Simulation summary

W_3 cluster on α-cristobalite SiO$_2$(101) (4.9 Si-H/nm²), before reaction with the surface by rev-vdW-DF2 (remark: the same calculation in r2SCAN+rVV10 missed its lab check; rests on an intact structure that is metastable against reacting with the surface) -> relative energy of the upright or heaped isomer with respect to the flat-lying isomer 0.00 eV